Calculated properties

* aurostibite (gold diantimonide), r2SCAN-relaxed structure: HSE06 hybrid DFT product ρλ of resistivity and mean free path (constant mean free path) 16.7 ×10⁻¹⁶ Ω m²
* clean Ru(0001) surface, reaction Hthd → thd* + H* (by O-H scission; Hthd = 2,2,6,6-tetramethyl-3,5-heptanedione (enol)), A = 1.57 nm² per cell: rev-vdW-DF2//r²SCAN+rVV10 (remark: r2SCAN+rVV10 missed its lab check on barriers) activation barrier (from the adsorbed state) 0.70 eV, transition-state energy (relative to the separated reactants) -1.19 eV
* iridium [Fm-3m, cubic], exchange of a solute Si atom with a neighboring Ir vacancy, hop length 2.72 Å, hop vector (0, 0.5, 0.5) in units of the lattice vectors a, b, c: r²SCAN + a wind-force scattering model (remark: this method missed its lab check; its sign is often wrong in transition metals) electron-wind coefficient K, the wind's effective charge times the resistivity (negative if pushed along the electron flow) (current along the jump) 53 μΩ cm
* aqueous cleavage of the B-O bond of B(OH)2-OPO(OH)2 (a cluster model of borophosphosilicate glass) by OH⁻, 3 additional explicit water molecules, 1 M etchant, associative mechanism: ωB97M-V/C-PCM//B3LYP-D4 (remark: this method missed its lab check) Gibbs energy barrier at 25 °C (largest rise from the reactants or any minimum reached first) 25.6 kJ/mol, log10 of the Eyring rate per bond in s⁻¹ (25 °C, 1 mol/L of etchant) 8.3
* an isolated pair of neutral Hg and Pb atoms, lowest electronic state found, spin-unrestricted: scalar-relativistic r²SCAN (remark: spin-contaminated, so the true ground state's may differ) net number of unpaired spins (0.6 Å apart) 2
* gaseous Rh(NH2)2, name: diamidorhodium: ωB97M-V//ωB97X-D3(BJ) (remark: a ground state's spin is unsure; spin-contaminated) change in the cation's energy on relaxing from the neutral's geometry -0.21 eV
* reaction MoCpN* → Mo(Cp)* + N* on Mo/N-terminated β-Mo2N(001): rev-vdW-DF2 Mo-N distance in the transition state (breaking bond) 2.81 Å, magnitude of the transition state's imaginary frequency (rigid slab) 150 cm-1, net Bader charge on the adsorbate in the transition state -0.79 e, zero-point correction to the forward barrier 0.01 eV
* amorphous InGaZnO4, In atom (neighbours O at 2.10, 2.12, 2.15, 2.23 and 2.36 Å; nearest metal Ga at 3.05 Å; 2.17 Å from the defect) with the most spin in its sphere at an O vacancy (charge +1; the missing O was bonded to 3 In and 1 Ga; nearest metals In at 2.1 Å, In at 2.2 Å, In at 2.3 Å, Ga at 2.3 Å and Ga at 3.3 Å): r2SCAN meta-GGA (remark: a learned potential made the glass; it may ionize in a larger cell; this form is never the stable one in HSE06) net s spin on the atom (in its PAW sphere) 0.060 electrons, net p spin on the atom (in its PAW sphere) 0.039 electrons, net d spin on the atom (in its PAW sphere) 0.007 electrons
* gas-phase reaction SbMe2(NEt2) → SbMe2 + NEt2: CCSD(T)//PBE0-D3(BJ) (remark: not checked against measurements) bond dissociation enthalpy at 298 K 221.7 kJ/mol
* Hf2Pt3 [I4/mmm, tetragonal], r2SCAN-relaxed structure: r²SCAN + spin-orbit coupling + Boltzmann transport with a constant mean free path (remark: the same calculation in r2SCAN missed its lab check; the lattice has imaginary phonons at 295 K in one or more functionals; a component's sign depends on the scattering that is assumed) ordinary weak-field Hall coefficient at 295 K (negative if electron-like) (field along a) 0.814 ×10⁻¹⁰ m³/C, ordinary weak-field Hall coefficient at 295 K (negative if electron-like) (field along c) -0.097 ×10⁻¹⁰ m³/C, ordinary weak-field Hall coefficient at 295 K (negative if electron-like) (averaged over directions) 0.510 ×10⁻¹⁰ m³/C
* freestanding HfO2 membrane with (101) faces and 6 cation layers, derived from the tetragonal P42/nmc polymorph, indexed on a 3.6 × 3.6 × 5.2 Å cell, bare, doped with 1 N for O and 1 F for O per 45 Å² cell, dopants in the outermost cation layer: one-shot HSE06 on r²SCAN+rVV10 orbitals and geometries (remark: not checked against measurements; the doped film is only metastable; the k-mesh can miss a band edge) ionisation energy (face near the dopants) 7.50 eV, ionisation energy (far face) 7.80 eV, electron affinity (face near the dopants) 1.69 eV, electron affinity (far face) 2.00 eV, calculated band gap (counting any surface states) 5.80 eV
* wurtzite Al0.67Sc0.33N with Y on 4.17% of the cation sites, stress-free, one quasi-random Al30Sc16Y2N48 cell: HSE06 hybrid DFT longitudinal sound speed along c at open circuit 8.50 km/s
* zinc-blende gallium arsenide [F-43m, cubic], Si substituting for Ga, charge +1, Td symmetry, local vibrational mode: the only one, 3-fold degenerate: r2SCAN meta-GGA harmonic wavenumber 374 cm-1, harmonic wavenumber (64-site cell, one k-point) 377 cm-1, harmonic wavenumber (³⁰Si in place of ²⁸Si at the defect's Si) 364 cm-1
* the reaction AlH2Br* → AlHBr* + H* on W(110): rev-vdW-DF2 Al-H distance in the transition state (breaking bond) 1.91 Å, magnitude of the transition state's imaginary frequency (rigid slab) 215 cm-1, net Bader charge on the adsorbate in the transition state -0.27 e, zero-point correction to the forward barrier -0.04 eV
* Σ65 (740)[001] symmetric tilt grain boundary in fcc Cu: RPBE (remark: not checked against measurements) work of separation 2.01 J/m²
* gas-phase dissociative ionization e⁻ + Pd(hfac) → Pd + hfac⁺ (rearranged) + 2 e⁻, hfac: hexafluoroacetylacetonato: PBE0-D3(BJ)//ωB97X-D3(BJ) (remark: not checked against measurements) thermochemical threshold energy at 0 K 13.07 eV
* a single Al adatom at a close-packed step of Mo(110): DFT (PBEsol) energy at the step's foot relative to the terrace -0.856 eV
* F_O at the 180° domain wall on (010) in polar orthorhombic HfO2 (space group Pca2_1), opposite tetragonal distortion in the two domains, polar layers in registry, Pbca at the wall, q = +1, defect at (0.25, 0.25, 0.25) in the paraelectric parent cell, 4-fold O site, areal defect density 1/(53 Å²): r²SCAN+rVV10 (remark: not checked against measurements; uncorrected for its images' field, which can attract the wall) binding energy to the wall (positive if they attract) 0.000 eV, size of its energy difference between the two domains 0.000 eV
* amorphous ternary oxide containing indium and zinc in a mole ratio of 5 to 1, O atom (bonded to 4 In at 2.10 to 2.29 Å), quenched, defect-free, sample ID 1: HSE06 on r²SCAN geometries (remark: such values missed their lab check; a learned potential made the glass) quadrupole coupling C_Q of ¹⁷O -2.16 MHz
* gas-phase dissociative electron attachment e⁻ + ZnEt(SH) → Zn(SH)⁻ + C2H5: ωB97M-V//ωB97X-D3(BJ) (remark: not checked against measurements) thermochemical threshold energy at 0 K 1.12 eV
* zinc-blende GeSi [F-43m, cubic], P substituting for Si, ordered cell, defect charge +1, defect density 1e20 cm⁻³, scattering by free carriers not included: r²SCAN + T-matrix and Boltzmann transport (remark: this method missed its lab check on dopants that give free carriers; the real, disordered material conducts heat much less well) lattice thermal conductivity at 300 K (with only the defect's mass change) 127 W/(m K), lattice thermal conductivity at 300 K (with only the defect's force-constant change) 117 W/(m K)
* bare Si(100), with buckled dimers (p(2×2)), etch step (*Si)2(*SiCl)SiCl → (*Si)2SiCl2 + *Si (Cl moving from its neighbour; once the site has reacted with 1 Cl2), 1.18 nm² cell: rev-vdW-DF2//r²SCAN+rVV10 (remark: not checked against measurements; the product is barely a minimum) reaction energy 1.63 eV
* alpha-Al2O3 [R-3c], interstitial C, charge 0, C1 symmetry: RPBE at r²SCAN's lattice bond length C-O (at the defect) 1.321 Å
* amorphous Hf2Si2O5N2, reaction Hf-O + H2O → Hf-OH + H-O of one molecule with one Hf-O bond, at one 2.36 Å bond picked as typical, with the attacked Hf bonded to 6 O and 1 N, and the leaving O to 3 Hf at angles of 91° and 124° to the bond: rev-vdW-DF2 on r²SCAN+rVV10 geometries (remark: the same calculation in r2SCAN+rVV10 missed its lab check on reaction energies; a learned potential made the glass; other bonds change too; the search is unsure in glasses with a metal) reaction energy (from the free gas and the empty glass, negative if favourable) 1.00 eV
* diamond-cubic germanium, Cu at a substitutional site, -3 charge state, lattice parameters fixed at experimental values: r2SCAN meta-GGA Bader charge of Ge (mean over 4 atoms 2.3 Å from the defect's centre) 0.06 e, Bader charge of Ge (mean over 3 atoms 3.9 Å from the defect's centre) -0.01 e, Bader charge of Ge (mean over 9 atoms 4.0 Å from the defect's centre) -0.02 e
* zirconium dioxide [P4_2/nmc, tetragonal], Si substituting for Zr: r2SCAN meta-GGA (remark: this charge state isn't settled) local moment on the Si atom (charge +3, in its PAW sphere) 0.00 μB
* H2(a) → 2 H(a) on MoSi2(112) (tetragonal, Si termination): optB88-vdW//rev-vdW-DF2 (remark: not checked against measurements) reaction energy (each species adsorbed separately) -1.00 eV
* gaseous TeOF2, name: difluorooxotellurium: PBE0-D3(BJ)//ωB97X-D3(BJ) (remark: not checked against measurements) vertical ionization energy 11.40 eV, adiabatic ionization energy 10.95 eV, vertical electron affinity 0.67 eV, anion vertical detachment energy 3.55 eV
* amorphous In-Ga-Zn-O (In:Ga:Zn = 1:3:2), In atom (neighbours O at 2.04, 2.10, 2.14, 2.15 and 2.23 Å; nearest metal Ga at 3.01 Å; 4.62 Å from the defect) at an O vacancy (charge +1; the missing O was bonded to 1 In and 2 Ga; nearest metals Ga at 1.8 Å, Ga at 1.8 Å, In at 2.5 Å, Ga at 3.0 Å and Zn at 3.2 Å): HSE06 on r²SCAN geometries (remark: not checked against measurements; a learned potential made the glass; this method's Ga and In couplings were 30 to 70% too small in two measured radicals; the isotropic part lacks core polarization; this form is never the stable one in HSE06) isotropic ¹¹⁵In hyperfine coupling 31.9 MHz, principal ¹¹⁵In hyperfine value (smallest in size) 30.6 MHz, principal ¹¹⁵In hyperfine value (middle in size) 30.8 MHz, principal ¹¹⁵In hyperfine value (largest in size) 34.4 MHz
* ALD surface step H2* + Cl* → HCl* + H* on Rh(111) with 7.0 nm⁻² of preadsorbed Cl, in-plane cell area 1.01 nm²: r²SCAN+rVV10//rev-vdW-DF2 (remark: the same calculation in rev-vdW-DF2 missed its lab check on clean surfaces' barriers; the slab's lower magnetic state isn't used) activation barrier from the separately adsorbed reactants 0.76 eV, reverse activation barrier from the separately adsorbed products 1.00 eV
* tungsten disilicide [I4/mmm, tetragonal], Ta substituting for Si: r2SCAN meta-GGA (remark: not checked against measurements; may not be converged with the cell's size) solution energy (against bulk Ta and bulk Si) 2.58 eV
* gas-phase reaction Co(iPr-dad)2 → Co(CH3CH(CH3)NCHCHNCHCH3)(iPr-dad) + CH3, iPr-dad: 1,4-diisopropyl-1,4-diazabutadiene: r²SCAN+rVV10//PBE0-D3(BJ) (remark: not checked against measurements) reaction enthalpy at 298 K 203.6 kJ/mol